First-principles data

| compound | symmetry | case | theory | remark | result |
|---|---|---|---|---|---|
| single Ru adatom at the triangular-microfacet B-type step edge of Ru(0001), Zn-substituted at every third edge site | - | - | r2SCAN+rVV10 | this method missed its lab check on metal adatoms; the program warned about an electronic state; functionals disagree on its spin; the slab's magnetism may be an artefact; the added element's arrangement is assumed | adsorption energy at the step foot, relative to the free atom (negative = bound) -5.805 eV |
| nonpolar layered hexagonal AlN in which the layers are held flat, beryllium substitutes for 6.25% of the cations and 2.08% of the nitrogen sites are left empty to compensate | - | fully relaxed Al45Be3N47 supercell, one special quasi-random structure | DFT (LDA) | not checked against measurements | a-axis lattice parameter 3.263 angstrom; lattice parameter c 4.104 angstrom |
| ScCu4Sn | F-43m | r2SCAN structure | DFT-HSE06 | the lattice has imaginary phonons at 295 K in one or more functionals | specific Sharvin conductance, (001) plane 0.588 ×10¹⁵ S/m²; specific Sharvin conductance, (110) plane 0.607 ×10¹⁵ S/m²; specific Sharvin conductance, (111) plane 0.616 ×10¹⁵ S/m² |
| CHNH2(a) → CHNH(a) + H(a) on the Si-terminated (111) face of NiSi2 | - | - | rev-vdW-DF2 | not checked against measurements | energy change of the surface reaction, each species adsorbed on its own -0.06 eV |